Calculated properties

At the SevenNet-l3i5 (machine-learned potential) level, AgCuIn [P3m1, no. 156] shows a min. optical phonon freq. at Γ (imag. as negative) of 26.83 cm⁻¹.

At the PET-OMat-S (machine-learned potential) level, ZrScInC [P6̄m2, no. 187] shows a V/N of 19 Å^3/atom.